Calculated properties

Within r2SCAN, tetragonal Mg1 N4 Zr3 [No. 139] is found to have a unscreened plasma energy of free electrons of 5.87 eV, a least unscreened plasma energy over polarisations of 4.16 eV, a lowest plasmon of 2.44 eV, a width of clear window above plasmon of 0.23 eV, a plasmonic quality −ε1/ε2 at 633 nm of 0.79 and a sunlight absorbed by an opaque piece of 38 %.
SrIrO3 [C2/c] was studied in r2SCAN, where its unscreened plasma energy of free electrons equals 2.89 eV, its least unscreened plasma energy over polarisations equals 0.75 eV, its lowest plasmon equals 1.94 eV, its width of clear window above plasmon equals 1.59 eV, its sunlight absorbed by an opaque piece equals 72 % and its daylight through a 10 nm film equals 95 %.